With Boltzmann equation in r²SCAN, we obtain for CuIn3Sb2Te2 in P-4m2 (remark: without scattering by electrons) a ratio of the best direction's lattice thermal conductivity to the worst's at 300 K by the Boltzmann equation in r2SCAN of 1.32, a lattice thermal conductivity in its worst direction at 300 K by the Boltzmann equation in r2SCAN of 5.64 W/(m K) and a mean lattice thermal conductivity in r2SCAN at 300 K of 6.83 W/(m K).

With Boltzmann equation in r²SCAN, we obtain for Zn2SiTe4 in I-42m, no. 121 a ratio of the best direction's lattice thermal conductivity to the worst's at 300 K by the Boltzmann equation in r2SCAN of 1.48, a lattice thermal conductivity in its worst direction at 300 K by the Boltzmann equation in r2SCAN of 4.71 W/(m K), a mean width of the phonons, as a share of their frequency, in r2SCAN at 300 K of 1.0 % and a mean lattice thermal conductivity at 300 K by the Boltzmann equation in r2SCAN of 5.45 W/(m K).

Calculations on La6IrO12 in R-3 with Boltzmann equation in r²SCAN (remark: without scattering by spins) yield a ratio of the best direction's lattice thermal conductivity to the worst's at 300 K by the Boltzmann equation in r2SCAN of 1.25, a lattice thermal conductivity in its worst direction at 300 K by the Boltzmann equation in r2SCAN of 3.72 W/(m K), a mean lattice thermal conductivity at 300 K by the Boltzmann equation in r2SCAN of 4.03 W/(m K) and a mean lattice thermal conductivity in r2SCAN at 300 K in grains of 50 nm of 2.3 W/(m K).

Calculations on Cu2HgGeTe2Se2 in C2 with Boltzmann equation in r²SCAN+rVV10 (remark: without scattering by electrons) yield a ratio of the best direction's lattice thermal conductivity to the worst's at 300 K by the Boltzmann equation in r2SCAN of 1.27, a lattice thermal conductivity in its worst direction at 300 K by the Boltzmann equation in r2SCAN of 1.54 W/(m K) and a mean lattice thermal conductivity at 300 K by the Boltzmann equation in r2SCAN of 1.81 W/(m K).

Calculations on Ag2BeSiTe4 in I-4 with Boltzmann equation in r²SCAN yield a ratio of the best direction's lattice thermal conductivity to the worst's at 300 K by the Boltzmann equation in r2SCAN of 1.17, a lattice thermal conductivity in its worst direction at 300 K by the Boltzmann equation in r2SCAN of 1.42 W/(m K), a mean width of the phonons, as a share of their frequency, in r2SCAN at 300 K of 2.8 % and a mean lattice thermal conductivity at 300 K by the Boltzmann equation in r2SCAN of 1.58 W/(m K).

Calculations on BaFeTeO6 in C2 with Boltzmann equation in r²SCAN (remark: without scattering by spins) yield a ratio of the best direction's lattice thermal conductivity to the worst's at 300 K by the Boltzmann equation in r2SCAN of 1.60, a lattice thermal conductivity in its worst direction at 300 K by the Boltzmann equation in r2SCAN of 3.96 W/(m K) and a mean lattice thermal conductivity in r2SCAN at 300 K of 5.36 W/(m K).

With Boltzmann equation in r²SCAN, we obtain for ZnCdMg30O32 in P4/mmm, no. 123 a ratio of the best direction's lattice thermal conductivity to the worst's at 300 K by the Boltzmann equation in r2SCAN of 1.06, a lattice thermal conductivity in its worst direction at 300 K by the Boltzmann equation in r2SCAN of 20.42 W/(m K), a mean width of the phonons, as a share of their frequency, at 300 K by the Boltzmann equation in r2SCAN of 0.94 % and a mean lattice thermal conductivity in r2SCAN at 300 K of 21.2 W/(m K).

Calculations on A-site-ordered spinel Cr4InCuS8 with Boltzmann equation in r²SCAN (remark: without scattering by spins) yield a ratio of the best direction's lattice thermal conductivity to the worst's at 300 K by the Boltzmann equation in r2SCAN of 1.00, a lattice thermal conductivity in its worst direction at 300 K by the Boltzmann equation in r2SCAN of 12.54 W/(m K) and a mean lattice thermal conductivity in r2SCAN at 300 K of 12.5 W/(m K).

Calculations on Al2SiS in I-42d, no. 122 with Boltzmann equation in r²SCAN yield a ratio of the best direction's lattice thermal conductivity to the worst's at 300 K by the Boltzmann equation in r2SCAN of 1.02, a lattice thermal conductivity in its worst direction at 300 K by the Boltzmann equation in r2SCAN of 23.68 W/(m K), a mean width of the phonons, as a share of their frequency, in r2SCAN at 300 K of 0.9 % and a mean lattice thermal conductivity at 300 K by the Boltzmann equation in r2SCAN of 23.98 W/(m K).

Calculations on GdTiTaO6 (gadolinium titanium tantalate) in P312, no. 149 with Boltzmann equation in r²SCAN (remark: without scattering by spins) yield a ratio of the best direction's lattice thermal conductivity to the worst's at 300 K by the Boltzmann equation in r2SCAN of 1.59, a lattice thermal conductivity in r2SCAN at 300 K in the worst direction of 2.36 W/(m K) and a mean lattice thermal conductivity at 300 K by the Boltzmann equation in r2SCAN of 3.28 W/(m K).

With Boltzmann equation in r²SCAN, we obtain for langasite-type TaFe3Ba3Si2O14 (remark: without scattering by spins) a ratio of the best direction's lattice thermal conductivity to the worst's at 300 K by the Boltzmann equation in r2SCAN of 1.61, a lattice thermal conductivity in its worst direction at 300 K by the Boltzmann equation in r2SCAN of 1.72 W/(m K) and a mean lattice thermal conductivity in r2SCAN at 300 K of 2.07 W/(m K).

Calculations on Cd2HgS3 in Cc, no. 9 with Boltzmann equation in r²SCAN+rVV10 yield a ratio of the best direction's lattice thermal conductivity to the worst's at 300 K by the Boltzmann equation in r2SCAN of 1.23, a lattice thermal conductivity in its worst direction at 300 K by the Boltzmann equation in r2SCAN of 0.83 W/(m K), a mean width of the phonons, as a share of their frequency, at 300 K by the Boltzmann equation in r2SCAN of 3.50 % and a mean lattice thermal conductivity at 300 K by the Boltzmann equation in r2SCAN of 0.95 W/(m K).

With Boltzmann equation in r²SCAN, we obtain for Cr2F5 in C2/c (remark: without scattering by spins) a ratio of the best direction's lattice thermal conductivity to the worst's at 300 K by the Boltzmann equation in r2SCAN of 2.38, a lattice thermal conductivity in its worst direction at 300 K by the Boltzmann equation in r2SCAN of 2.20 W/(m K) and a mean lattice thermal conductivity in r2SCAN at 300 K of 3.9 W/(m K).

Calculations on Hf6ON in R-3 with Boltzmann equation in r²SCAN (remark: without scattering by electrons; metallic, and in good metals electrons carry most of the heat; the lattice part leaves out scattering by electrons, so may be too high) yield a ratio of the best direction's lattice thermal conductivity to the worst's at 300 K by the Boltzmann equation in r2SCAN of 1.17, a lattice thermal conductivity in its worst direction at 300 K by the Boltzmann equation in r2SCAN of 13.11 W/(m K) and a mean lattice thermal conductivity in r2SCAN at 300 K of 13.84 W/(m K).

Calculations on ordered In0.125Al0.875As in F-43m, no. 216 with Boltzmann equation in r²SCAN+rVV10 yield a ratio of the best direction's lattice thermal conductivity to the worst's at 300 K by the Boltzmann equation in r2SCAN of 1.00, a lattice thermal conductivity in its worst direction at 300 K by the Boltzmann equation in r2SCAN of 35.88 W/(m K), a mean width of the phonons, as a share of their frequency, at 300 K by the Boltzmann equation in r2SCAN of 0.33 % and a mean lattice thermal conductivity in r2SCAN with dispersion forces at 300 K of 35.9 W/(m K).

With Boltzmann equation in r²SCAN, we obtain for Ga2AgNaO4 in I-4, no. 82 a ratio of the best direction's lattice thermal conductivity to the worst's at 300 K by the Boltzmann equation in r2SCAN of 1.18, a lattice thermal conductivity in its worst direction at 300 K by the Boltzmann equation in r2SCAN of 2.96 W/(m K), a mean width of the phonons, as a share of their frequency, in r2SCAN at 300 K of 3.1 % and a mean lattice thermal conductivity at 300 K by the Boltzmann equation in r2SCAN of 3.31 W/(m K).